We ran SevenNet-l3i5 (machine-learned potential) on IrPTe (P21/c) and found that its volume is 19.7 Å³ per atom.
We ran PBEsol on a (010) film of PdNiSn (about 9 Å thick (on the ordered crystal's own axes), with Ag for the outermost Pd) and found that its density of states within about 0.2 eV of the Fermi level is 0.443 states/eV per atom.
When the ZrCu2Ga (10-10) surface (#194) (10.8 Å slab) is calculated with SG4 (remark: doubtful: it includes the strain energy of another functional's geometry), the surface energy is 2.32 J/m².
We ran HSE06 on Al2C (P63/mmc) and found that its calculated smallest direct gap is 1.205 eV.
When Ba2SrReO6 (#12) is calculated with HSE06, the density of states within about 0.4 eV of the Fermi level is 0.429 states/eV per atom.
When a Sn-on-Pt substitution (SnPt) in L12-ordered CoPt3 (1 of 24 replaced) is calculated with r²SCAN, the substitution energy is -0.43 eV.
When the FeB-type ZrSi (110) surface (8.3 Å slab) is calculated with LDA, the work function is 4.16 eV.
When Li2MgZrSe4 (P2/m) is calculated with PBEsol, the hole mass (harmonic mean over directions) is 0.386 m_e, the shear modulus (Hill average) is 30.17 GPa, the Young's modulus (Hill average) is 74.91 GPa, the highest zone-centre vibration of the computed cell is 310.1 cm⁻¹, the Poisson's ratio (Hill average) is 0.241 and the longitudinal speed of sound in a polycrystal is 4.376 km/s.
When Ag7AuAl6 (#38) is calculated with mBEEF (remark: doubtful: it includes the strain energy of another functional's geometry), the formation energy is -0.19 eV per atom.
We ran HSE06 on ordered In0.2Al0.8P0.4As0.6 (#8) and found that its volume is 22.9 Å³ per atom.
We ran PBEsol on the (100) surface of ThCr2Si2-type RbCo2Se2 (I4/mmm) (7.6 Å film) and found that its magnetic moment is 0.00 μB per atom.
When a Co-on-Ni substitution (CoNi) in Mn3Ni (#69) (1 of 8 replaced) is calculated with r²SCAN (remark: doubtful), the substitution energy is 0.17 eV.